Computed values

## cubic KCaCoH₆ (space group F4̄3m, #216)
r2SCAN meta-GGA results
⟨V_Bader⟩(K): 17.1 Å^3
⟨V_Bader⟩(Ca): 14.5 Å^3
⟨V_Bader⟩(Co): 11.0 Å^3
⟨V_Bader⟩(H): 9.2 Å^3

## BaTi3(BO3)4 (space group C2)
r2SCAN+U results
⟨V_Bader⟩(Ba): 21.3 Å^3
⟨V_Bader⟩(Ti): 7.9 Å^3
⟨V_Bader⟩(B): 1.5 Å^3
⟨V_Bader⟩(O): 13.8 Å^3